Task: estimate the DFT-PBE result for SrGaSn (space group P63mc).
Answer: magnetic moment 0.0 μB per atom

Task: estimate the DFT-HSE06 result for orthorhombic BeTh₂O₄Se (space group Pbcm).
Answer: magnetic moment 0.0 μB per atom

Q: What does DFT-r2SCAN give for SrPbAlNbO6 (space group Imm2)?
A: The magnetic moment is 0.0 μB per atom.

Task: estimate the r2SCAN+D4 result for rhombohedral AlTeBr₃Cl₄ (space group R3).
Answer: magnetic moment 0.0 μB per atom

Task: estimate the r2SCAN+rVV10 result for InGa2AlSb4 (space group Pmn21).
Answer: magnetic moment 0.0 μB per atom

Q: What does r2SCAN+rVV10 give for monoclinic LiBePdBr₅ (space group Cm)?
A: The magnetic moment is 0.0 μB per atom.

Task: estimate the r2SCAN+rVV10 result for trigonal Li₄CaSn₄Te₇ (space group P-3m1).
Answer: magnetic moment 0.0 μB per atom

Task: estimate the HSE06+D3 result for orthorhombic LaTeCl (space group Pnma).
Answer: magnetic moment 0.0 μB per atom

Q: What does DFT-r2SCAN give for cubic LaY (space group Fd-3m)?
A: The magnetic moment is 0.0 μB per atom.

Q: What does r2SCAN+D4 give for rhombohedral Mo₃Te₃I (space group R-3)?
A: The magnetic moment is 0.0 μB per atom.

Task: estimate the DFT-HSE06 result for GeSi2N4 (space group P21/m).
Answer: magnetic moment 0.0 μB per atom

Q: What does r2SCAN+rVV10 give for monoclinic SbO(PO₄) (space group C2/c)?
A: The magnetic moment is 0.0 μB per atom.

Task: estimate the DFT-r2SCAN result for hexagonal thorium disilicide (ThSi₂) (space group P6/mmm).
Answer: magnetic moment 0.0 μB per atom

Task: estimate the DFT-r2SCAN result for YThC2 (space group R-3m).
Answer: magnetic moment 0.2 μB per atom

Q: What does r2SCAN+rVV10 give for elpasolite Rb₂NaBiF₆?
A: The magnetic moment is 0.0 μB per atom.

Task: estimate the r2SCAN+rVV10 result for triclinic LiCu₅Be(BF₄)F₁₂ (space group P-1).
Answer: magnetic moment 0.0 μB per atom

Task: estimate the DFT-r2SCAN result for orthorhombic Th₂Be₂AlSi (space group Imm2).
Answer: magnetic moment 0.0 μB per atom

Task: estimate the DFT-r2SCAN result for monoclinic Nb₂N₃ (space group C2/c).
Answer: magnetic moment 0.0 μB per atom

Q: What does DFT-r2SCAN give for trigonal Rb₂PdC₂ (space group P-31m)?
A: The magnetic moment is 0.0 μB per atom.

Q: What does r2SCAN+rVV10 give for orthorhombic Cs₂AuCl₄ (space group Cmmm)?
A: The magnetic moment is 0.0 μB per atom.

Q: What does DFT-r2SCAN give for Ca2GeAsN2 (space group P4mm)?
A: The magnetic moment is 0.0 μB per atom.

Task: estimate the DFT-PBEsol result for Ti2NbO4 (space group I4/mmm).
Answer: magnetic moment 0.0 μB per atom

Q: What does DFT-r2SCAN give for hexagonal LiTiB₄ (space group P6/mmm)?
A: The magnetic moment is 0.0 μB per atom.

Q: What does DFT-r2SCAN give for rhombohedral Ta₂V₃Os (space group R-3m)?
A: The magnetic moment is 0.0 μB per atom.